crystal & space group & system & functional & remark & result \\
\hline
Ta$_{2}$Ba$_{3}$O$_{8}$ & R-3m & Ta-site Zr (Zr$_{Ta}$), 1/4 substitution & r²SCAN & doubtful & substitution energy 2.81 eV \\
corundum-type V2O3 & R-3c & H substituting for O, 16.7% H & r²SCAN & - & spin polarisation in the vicinity of the Fermi level 97.16 %; net spin magnetization integrated over the cell 9 μB; largest atomic spin magnetic moment 1.875 μB \\
M'-YTaO4 & P2/c & Fe substituting for Ta, 1 in 4 & r²SCAN & - & substitution energy 7.74 eV \\
HgCu$_{2}$Br$_{3}$I & P1 & neutral Br antisite on the I site (Br$_{I}$), pure-element reservoirs, 35-atom supercell & GGA-PBEsol & - & E$_{f}$ -0.08 eV \\
LiAlTe2 & I-42d & - & GGA-PBEsol & - & computed bandgap energy 2.25 eV \\
Rb2VF2Br4 & I4/mmm & (101) surface, 11.6 Å film & GGA-PBEsol & - & largest atomic spin magnetic moment 0.930 μB \\
ZnCu$_{2}$Au(100) surface & I-4m2 & 3.8 Å thick film & r2SCAN+rVV10 & - & computed bandgap energy 0.00 eV \\
ZrHf$_{3}$CN$_{2}$ & R3m & N-site O (O$_{N}$) (next to 6 Hf), 1/8 substitution & HSEsol & - & electronic density of states near the Fermi level (within about 0.4 eV) 0.378 states/eV per atom \\
Fr2NaFeCl6 & Fm-3m & - & HSE & - & computed widest gap in the density of states around E$_{F}$ 3.100 eV; computed energy of the lowest unoccupied state relative to the highest occupied state 3.100 eV; largest atomic spin magnetic moment 4.199 μB \\
BaSrCaFeO6 & F-43m & neutral H interstitial, 30-atom cell & HSE & - & net spin magnetization integrated over the cell 11 μB; largest atomic spin magnetic moment 2.701 μB \\
Ga2AlBN4 & P-42m & Ge substituting for B, 1 in 4 & r²SCAN & - & substitution energy 2.82 eV \\
SiP & - & 2D form & r2SCAN+D3(BJ) & - & EA 4.14 eV \\
SnNbTi$_{2}$(110) surface & Ama2 & 10.7 Å thick film & N12 & - & electronic density of states near the Fermi level (within about 0.2 eV) 1.417 states/eV per atom \\
AgCo$_{2}$Ru(11-20) surface & P3m1 & 6.6 Å thick film & r2SCAN+rVV10 & - & work function φ 4.44 eV \\
CuC$_{2}$N$_{3}$ & Cmcm & Cu-site Ir (Ir$_{Cu}$), 1/6 substitution & LDA & doubtful: it includes the strain energy of another functional's geometry & substitution energy 3.04 eV \\
Ca3Mg3In2 & P-62m & - & PET-OMat-S (machine-learned potential) & - & atomic volume 30.0 A^3/atom \\
PtCo$_{2}$Te$_{6}$(11-20) surface & P-31m & 13.4 Å thick film & HSE03 & - & electronic density of states near the Fermi level (within about 0.2 eV) 0.552 states/eV per atom \\
Ag$_{4}$PdNi$_{3}$Mg & Imm2 & - & r²SCAN & - & atomic volume 14.7 A^3/atom \\
SnHfCd$_{2}$O$_{6}$ & P2$_{1}$/c & - & HSE & doubtful: it includes the strain energy of another functional's geometry & mixing energy relative to CdSnO$_{3}$ and CdHfO$_{3}$ in the Pnma structure -4.997 meV atom⁻¹ \\
Ge$_{2}$TeSe & P2/m & - & rVV10 & - & mixing energy relative to GeTe and GeSe in the R-3m structure 6.966 meV atom⁻¹ \\
ZrSn2SSe5 & Cm & sheet, 1 layer & LDA & - & computed E$_{g}$ (direct) 0.657 eV \\
BaSiP$_{2}$O$_{8}$ & C2/m & O-site Br (Br$_{O}$) (4-fold site), 1/24 substitution & HSE & - & computed widest gap in the density of states around E$_{F}$ 2.313 eV; computed energy of the lowest unoccupied state relative to the highest occupied state 2.313 eV; net spin magnetization integrated over the cell 1 μB; largest atomic spin magnetic moment 0.195 μB \\
Sn$_{2}$S$_{3}$Te & P1 & - & HSEsol & - & electronic density of states near the Fermi level (within about 0.4 eV) 0.111 states/eV per atom \\
Mg14GaSn & P-6m2 & neutral Ga-on-Mg antisite (next to 2 Ga and 10 Mg), 32-atom cell, from the pure elements & r²SCAN & - & E$_{f}$ -0.13 eV \\